Computed values

At the DFT-r2SCAN level, Au1 Mg3 Zn1 (space group #74) shows a D(E<sub>F</sub>) of 0.36 per eV per atom. At the DFT-r2SCAN level, Co1 Nb1 Ru1 Sc1 (space group #216) shows a D(E<sub>F</sub>) of 0.38 per eV per atom.